{"formula": "Ge2SiN4", "sg": "I-42d", "case": "+2% uniaxial strain along [001], other dimensions held", "xc": "evGW0@PBEsol", "calculated direct band gap [eV]": 4.426, "50th-percentile optical transition energy [eV]": 10.69}
{"formula": "trigonal SrRhPdO6", "sg": "P312", "xc": "vdW-DF-cx", "D(E) averaged from about 0.2 eV below to about 0.2 eV above EF [states/eV per atom]": 1.230, "maximum site-projected spin moment [μ_B]": 0.000}
{"formula": "Pd2CuGa", "sg": "P4/mmm", "case": "+1.6% biaxial strain in the (001) plane, other dimensions held", "xc": "r²SCAN", "lowest optical-branch frequency at the BZ center (negative for an imaginary mode) [cm⁻¹]": 99.14}
{"formula": "triclinic Mg3ZnCd2S4Se2", "sg": "P1", "xc": "HSE06", "calculated direct band gap [eV]": 3.232}
{"formula": "monoclinic RbAuTeSe2", "sg": "C2/c", "case": "using the CsAuTeSe2 cell parameters", "xc": "HSE06", "calculated electronic band gap [eV]": 1.3}
{"formula": "orthorhombic Ru6Co6CuNi3", "sg": "Fmm2", "xc": "BEEF-vdW", "magnetization M [μ_B/atom]": 0.8}
{"formula": "cubic Hf2Zr6ON", "sg": "Fm-3m", "case": "-0.5% strain applied along the [110] axis", "xc": "SevenNet-0 (machine-learned potential)", "mean atomic volume [Å3/atom]": 19}
{"formula": "tetragonal Hf2CoIn", "sg": "P4/mmm", "xc": "PET-OMat-S (machine-learned potential)", "mean atomic volume [Å3/atom]": 19}
{"formula": "trigonal AuAgIn2", "sg": "P3m1", "case": "under 2 GPa pressure", "xc": "r²SCAN", "calculated electronic band gap [eV]": 0.0}
{"formula": "tetragonal LiAgIn2Se4", "sg": "I-4", "case": "(100) in-plane biaxial strain of +1%", "xc": "r²SCAN", "hole eff. mass (directional harmonic avg.) [mₑ]": 0.395, "strain energy [meV per atom]": 0.688, "average in-plane stress (tensile positive) [GPa]": 0.399}
{"formula": "Hf4MoWPb2", "sg": "P4/mmm", "xc": "r²SCAN", "lattice parameter a [angstrom]": 4.988, "lattice constant c [angstrom]": 6.536, "crystallographic density Dx [g cm⁻³]": 14.38, "average nearest-neighbor distance [angstrom]": 2.944, "minimum first-shell distance around Pb [angstrom]": 3.065, "distance from Pb to its farthest first-shell neighbor [angstrom]": 3.527}
{"formula": "C13H11Br2N2Sb", "sg": "Cm", "case": "-1% biaxial strain in the (001) plane", "xc": "DD-r2SCANH", "calculated electronic band gap [eV]": 4.1}